DFT-r2SCAN gives Ag2ClI in I-42d, tetragonal a hole conductivity effective mass (directional harmonic mean) of 0.675 m_e, a Hill-averaged shear modulus G_H of 3.11 GPa, a VRH Young's modulus of 9.02 GPa, an elastic stiffness coefficient c11 of 31.90 GPa, an elastic stiffness coefficient c12 of 29.97 GPa and an elastic stiffness coefficient c13 of 31.90 GPa.